DFT results

formula  space group  case  functional  net magnetic moment μ [μB per atom]  lab value
1T-VTe2  P-3m1  -  PBE+D3(BJ)  0.25  -
Fe4Ni  Fmmm  -  DFT (PBE)  1.97  Fe0.8Ni0.2 (alloy): saturation moment per atom 2.22 μB
CoPd(10-10)  P6_3/mmc  d_slab = 4.6 Å  DFT (PBEsol)  1.14  -
AlO3Ti  R3c  -  DFT (PBE)  0.20  -
Fe2CoNi  P4/mmm  (110) surface, 6.2 Å film  DFT (PBE)  2.04  -
CrMoN6W4  P1  -  r2SCAN meta-GGA  0.23  -
FeNi  R-3m  (11-20) surface, 7.6 Å film  DFT (PBE)  1.70  -
CrGeTe2  Pnnm  -  DFT (PBE)  1.00  -
NiPt  P-6m2  (11-20) surface, 9.5 Å film  DFT (PBE)  0.56  -
Ni3Pd2  -  (100)-oriented slab, thickness ≈ 7 Å, indexed as {211} in the underlying cubic cell, Au substituted for the outermost Pd  DFT (PBE)  0.49  -
FeNiS2  -  two-dimensional crystal  DFT-LDA  0.29  -
CuFe(110)  P4/mmm  d_slab = 3.5 Å  DFT (PBEsol)  1.42  -
zircon ErO4V  -  -  r2SCAN meta-GGA  0.50  -
Co4Rh(110)  I4/m  d_slab = 11.9 Å  DFT (PBEsol)  1.54  -
AlFe  Pm-3m  -  r2SCAN meta-GGA  0.95  -
L10 GaMn(101)  -  d_slab = 8.7 Å  DFT (PBE)  1.40  -